We ran DD-PBE0 on HSE06 geometries on Os on the Al site (Os_{Al}) in AlN (charge -2, spin 3/2, about C3v symmetry, nucleus: Al with 4 N at 1.83 to 1.91 Å, 3.36 Å from the atom with the most spin, mean of 3 alike) and found that its quadrupole coupling constant CQ(²⁷Al) is -4.82 MHz and its Voronoi spin population of the atom is 0.011 electrons.